{"compound": "monoclinic PdZrMoSe6", "space_group": "Cm", "system": "neutral point defect V_Se (site 5 of 6), 27-atom cell", "method": "rMGGAC", "density of states within about 0.4 eV of the Fermi level [states/eV per atom]": 0.318}
{"compound": "rhombohedral Y8GaGe3Te4", "space_group": "R-3m", "system": "neutral point defect Te_Y (next to 3 Ge and 3 Te), 32-atom cell", "method": "HISS", "density of states within about 0.4 eV of the Fermi level [states/eV per atom]": 0.265}